First-principles data

Crystal & System & Theory & Average dynamical charge of Sn, Born (transverse) [e] & Average dynamical charge of Zr, Born (transverse) [e] & Average dynamical charge of O, Born (transverse) [e] \\
\hline
Sn:ZrO$_2$, tetragonal P42/nmc, 3.12% cation-site substitution with 3.12% O-site vacancies that are not charge-compensated & cell and ions relaxed to zero stress, single Zr$_{31}$SnO$_{62}$ SQS cell & r²SCAN+rVV10 & 1.81 & 5.47 & -2.76 \\